Calculated properties

1. indium lithium oxide InLiO (space group P4/mmm, tetragonal), +1.5% biaxial strain parallel to (001), zero out-of-plane strain: MACE-MPA-0 (machine-learned potential) (remark: without LO-TO splitting) highest zone-center phonon frequency 353 cm⁻¹